Simulation summary

PET-MAD-S 1.6 (machine-learned potential) gives ordered Mg₀.₂Cd₀.₈S₀.₄Se₀.₆ [R3m] a formation energy of -0.9 eV/atom. r2SCAN meta-GGA predicts that SrAu₂O₂ [I4₁/amd] has a formation energy of -1.2 eV/atom. HSE06 hybrid DFT predicts that Mg₂PtZn [Fm3̄m] (remark: doubtful: it includes the strain energy of another functional's geometry) has a formation energy of -0.6 eV/atom. mBEEF gives ordered Hf₀.₅Zr₀.₅O₂ [I4̄m2] a formation energy of -3.8 eV/atom. r2SCAN+D4+SOC gives Cs₃InP₂ [Ibam] a formation energy of -0.5 eV/atom. DFT (PBEsol) predicts that Ba2Sb2O7 [Imma] has a formation energy of -2.1 eV/atom. DFT (PBEsol) predicts that W₂Pt₃ [I4/mmm] has a formation energy of -0.3 eV/atom. rSCAN predicts that ordered Hg₀.₇₅Zn₀.₂₅S [P4̄3m] (remark: doubtful: it includes the strain energy of another functional's geometry) has a formation energy of -0.4 eV/atom.